DFT results

We ran LDA on rhombohedral SrLi₃AuSb₂ (R3m) (remark: doubtful: it includes the strain energy of another functional's geometry) and found that its heat of formation is -0.77 eV atom⁻¹.

We ran GGA-PBE on monoclinic Co₂InSb (P2₁) and found that its heat of formation is 0.24 eV atom⁻¹.